Computed values

cubic BaEr2O4 (space group Fd-3m, cubic) / PBE (remark: 4f moments left out) / net moment: 0.00 μB/atom
Tl2SnSe5 (space group I4/mcm) / r²SCAN / volume: 28.4 Å³/atom
RbRuO3 (space group Pm-3m) / r²SCAN / largest atomic moment: 1.21 μB / magnetisation: 0.00 T / lead of parallel spins over the best other order: -188 meV per magnetic atom
rhombohedral Fe3Ni3O8 (space group R-3m, rhombohedral) / r²SCAN / net moment: 0.00 μB/atom